First-principles data

When the band of the antisymmetric C-H stretch of CH3 bonded to Si (6 modes per cell) at the reacting site before the step O-SiMe3* + AlMe2(OiPr) → O-AlMe(OiPr)* + SiMe4 (earlier: SiMe3(NMe2) binds at O-H and loses NMe2 as HNMe2) on hydroxylated α-cristobalite SiO$_{2}$(101) (single silanols, 4.9 OH/nm²) (supercell cross-section 1.6 nm²) is calculated with r2SCAN+rVV10 (remark: such values missed their lab check in r2SCAN+rVV10), the lowest harmonic normal-mode frequency within the band is 3089 cm-1, the harmonic vibrational frequency of the band's highest mode is 3098 cm-1, the harmonic vibrational frequency for an electric field normal to the surface is 3097 cm-1 and the harmonic wavenumber for an electric field parallel to the surface is 3091 cm-1.
We ran r2SCAN+rVV10 on the band of the antisymmetric deformation of CH3 bonded to C (mixed with the bend of CH bonded to two C and Ru; the highest in wavenumber of 3 such; 7 modes per cell) at the reacting site after the step Cu(acac)2 → Cu(acac)* + acac* on bare Ru(0001) (1.0 nm² cell) (remark: such values missed their lab check in r2SCAN+rVV10; the product may have lower forms) and found that its lowest harmonic normal-mode frequency within the band is 1429 cm-1 and its harmonic vibrational frequency of the band's highest mode is 1502 cm-1.
When the band of the Si-H stretch of SiH2 bonded to Ge and Si (2 modes per cell) at the reacting site after the step Si2H6(g) → Si2H5* + H* (at two bonded surface atoms (bare Si and bare Ge)) on otherwise H-saturated Si(110) surface (supercell cross-section 1.3 nm²) is calculated with r2SCAN+rVV10 (remark: the product may have lower forms), the lowest harmonic normal-mode frequency within the band is 2162 cm-1, the harmonic vibrational frequency of the band's highest mode is 2184 cm-1, the harmonic vibrational frequency for an electric field normal to the surface is 2168 cm-1 and the harmonic wavenumber for an electric field parallel to the surface is 2174 cm-1.